Calculated properties

crystal	symmetry	system	theory	remark	result
Si2N2O	Cmc21	oxygen-site vacancy, charge +1, spin 1/2, about Cs symmetry, nucleus: Si with 1 O at 1.62 Å and 3 N at 1.71 to 1.75 Å, 3.0 Å from the atom with the most spin, mean of 2 alike	PBEsol on HSE06 geometries	this charge is never the stable one; the isotropic part lacks core polarization	isotropic ²⁹Si hyperfine parameter A_iso -8.16 MHz; ²⁹Si anisotropic hyperfine parameter b (with A∥ = a + 2b) -0.92 MHz
Cu	Fm-3m	suspended (110)-oriented film, 1.39 nm in thickness,, at 300 K, for charge transport in the [1-10] direction in a slab of 11 atomic planes	r²SCAN	not checked against measurements	width-normalised ballistic conductance for a chemical potential shift of -0.2 eV 20.9 G₀/nm; width-normalised ballistic conductance for a chemical potential shift of -0.1 eV 21.1 G₀/nm; width-normalised ballistic conductance for a chemical potential shift of +0.1 eV 21.4 G₀/nm; width-normalised ballistic conductance for a chemical potential shift of +0.2 eV 21.9 G₀/nm
amorphous In-Ga-Zn oxide (In:Ga:Zn = 5:1:6)	-	O atom (bonded to 2 In and 2 Zn at 2.00 to 2.15 Å), defect-free, quenched sample 4	LAK on r²SCAN geometries	such values missed their lab check; a learned potential made the glass	¹⁷O quadrupole coupling constant (C_Q) -2.11 MHz
unsupported (100) nanosheet comprising 5 cationic layers of m-ZrO2 (P21/c)	-	no adsorbates	r²SCAN+rVV10	not checked against measurements	average bond length of 2-fold coordinated O at the surface with the higher vacuum level 1.98 Å; avg. O Bader charge (bound to 2 cations, higher-E_vac face) -1.21 e; average bond length of 4-fold coordinated O at the surface with the higher vacuum level 2.25 Å; avg. O Bader charge (bound to 4 cations, higher-E_vac face) -1.39 e
electron-induced loss of a singly charged fluorine cation from gas-phase InFI leaving neutral InI and 2 free electrons	-	-	ωB97M-V//ωB97X-D3(BJ)	not checked against measurements	0 K thermochemical limit for the reaction 20.33 eV
Cp overlayer on the mixed Al/Ir-terminated (110) face of IrAl	-	slab cell with a surface area of 1.02 nm²	rev-vdW-DF2	lies above a mixture of thinner and denser layers in rev-vdW-DF2	work function of the adsorbate-covered surface at 2.9 per nm² 4.06 eV; q_Bader per adsorbate (average, 2.9 nm⁻²) -0.43 e
F adatom on H-terminated Si(111) (one H per top-layer Si atom)	-	adsorbate loading of 0.87 per nm²	r²SCAN+rVV10	not checked against measurements; a bond of the surface opens	ΔE_ads (negative means binding) -3.34 eV; binding energy relative to ½ F2 (negative = more stable than ½ F2) -2.48 eV
amorphous Ga-Zn-O with Ga:Zn = 1:5	-	H atom (neighbours Ga at 1.57 Å (which has 3 O); nearest O at 2.62 and 2.78 Å) at an O vacancy holding one H (charge 0; as H on metal; the missing O was bonded to 1 Ga and 2 Zn; nearest metals Ga at 1.6 Å, Zn at 2.1 Å, Zn at 2.9 Å, Zn at 3.1 Å and Zn at 3.5 Å)	LAK on r²SCAN geometries	a learned potential made the glass; this form is never the stable one in HSE06	s-channel spin population in the atom's projector augmented-wave sphere 0.006 electrons
a parallel bilayer of MoS2 sliding from AbA BcB to AbA CaC stacking	-	at +2% biaxial strain, sites lettered from the bottom, anions in capitals	LDA	not checked against measurements	lattice parameter fixed to that of the isolated monolayer at the same strain 3.183 Å; change in the electrostatic potential step (top vacuum minus bottom vacuum) 187.3 mV; magnitude of ΔP_2D/2 on switching (out-of-plane dipole per unit area) 0.829 pC/m; potential energy barrier for sliding one layer over the other 21.31 meV per unit cell; sliding energy barrier per unit area 2.429 meV/Å²; peak interlayer shear stress τ_max 679 MPa
a-SiO2 functionalized with OH at 4.1 groups/nm²	-	C atom (in a molecule with no bond to the surface; bonded to 3 H and N; one of 2 alike) of intact adsorbed SiMe3(NMe2), coverage = 0.69/nm2	HSE06 ΔSCF on r²SCAN+rVV10 geometries	not checked against measurements; one small patch, and a learned potential made the glass; the surface is metastable, as it has a lower form	C 1s binding energy shift vs. C bound to 3 H and N in gas-phase DMATMS 0.19 eV
Rh	Fm-3m	suspended (100)-oriented film, 1.14 nm in thickness,, 6 atomic layers thick, top surface covered by an ordered oxygen overlayer at 6.9 atoms nm⁻²	RPBE on rescaled r²SCAN geometries	-	electronic density of states D(EF) per atom of the conducting material 1.61 states/(eV atom)
GeSe2 in the amorphous state	-	-	HSE06 on r²SCAN+rVV10 cells	a learned potential made the glass	calculated HOMO–LUMO gap including tail states 1.75 eV